formula	symmetry	case	method	remark	result
Sr2RuNbO6	Fm-3m	Ni atom occupying a Ru lattice site, substituted fraction x = 1/4	r2SCAN	-	density of states within about 0.4 eV of the Fermi energy 0.269 states/eV per atom; spin polarization near the Fermi level -59.39 %; total magnetization of the cell 3.4 μ_B; maximum local spin moment 0.902 μ_B
LaY4	R-3m	-	PBEsol	-	density of states within about 0.4 eV of the Fermi energy 1.499 states/eV per atom
L21 HfNi2Al	-	Zr atom occupying a Hf lattice site, substituted fraction x = 1/8	PBEsol	-	density of states within about 0.4 eV of the Fermi energy 0.675 states/eV per atom
ZrMoSi4C6	Pmm2	neutral antisite C on the Si sublattice (site 3 of 4), periodic cell with 48 atoms	r2SCAN	-	density of states within about 0.4 eV of the Fermi energy 0.198 states/eV per atom
MgYSn2	I-42m	neutral Mg-on-Y antisite (12-fold site), 32-atom cell	PBEsol	-	density of states within about 0.4 eV of the Fermi energy 0.311 states/eV per atom
Ni2AgIn	P-6m2	-	r2SCAN+SOC	-	density of states within about 0.4 eV of the Fermi energy 0.927 states/eV per atom
Nb5Te4	I4/m	Se atom occupying a Te lattice site, substituted fraction x = 1/12	r2SCAN+SOC	-	density of states within about 0.4 eV of the Fermi energy 0.594 states/eV per atom
Ba2In	Pnma	-	LDA	-	density of states within about 0.4 eV of the Fermi energy 1.133 states/eV per atom
HfZr2PtTe8	P3m1	neutral Te-site vacancy (site 3 of 8), periodic cell with 36 atoms	SOGGA	-	density of states within about 0.4 eV of the Fermi energy 0.419 states/eV per atom
Sr3MgAl8	R3m	-	HSE06	doubtful	density of states within about 0.4 eV of the Fermi energy 0.473 states/eV per atom
orthorhombic Mo2C	-	-	BLYP	-	density of states within about 0.4 eV of the Fermi energy 0.592 states/eV per atom
LaNi2GeSb	P4/nmm	-	PBEsol	-	density of states within about 0.4 eV of the Fermi energy 0.531 states/eV per atom